Computed values

rev-vdW-DF2 predicts that the reaction dmbd* + O* → CH3C(CH)C(CH2)CH3* + OH* on Ru(10-15) (dmbd: 2,3-dimethylbutadiene) has a stretched C-H bond length in the TS geometry (bond breaking) of 1.43 angstrom, a dTS(H-O), forming bond of 1.23 angstrom, a ν_imag of the transition state (magnitude, slab frozen) of 1452 cm^-1, a net Bader charge of the adsorbate at the transition state of -1.26 e and a ZPE(TS) − ZPE(reactant state) of -0.23 eV.